| Crystal | Space group | Case | Method | E$_{vac}$ − E$_{CBM}$ [eV] |
|---|---|---|---|---|
| GeBi$_2$Te$_4$ | R$\bar{3}$m, No. 166 | atomically thin sheet, number of layers: 1 | SCAN | 4.20 |